DFT results

compound & symmetry & method & density of states within about 0.2 eV of the Fermi energy [states/eV per atom] & average Fermi velocity [10⁵ m/s] & polycrystalline shear modulus in the Voigt-Reuss-Hill approximation [GPa] & Hill-averaged Young's modulus [GPa] & Drude plasma energy ħω_p averaged over directions [eV] & ρ$_{0λ}$ averaged over transport directions [10⁻¹⁶ Ω m²] \\
\hline
AgAuZr$_{2}$ & #65 & DFT-PBEsol & 0.975 & 5.187 & 40.94 & 111.2 & 6.743 & 6.506 \\